## wurtzite InN in P63mc, (10-10) surface, 9.3 Å film
revPBE+D3(BJ) results
electron affinity (EA): 4.4 eV
expt.: InN (P63mc): electron affinity 5.7 eV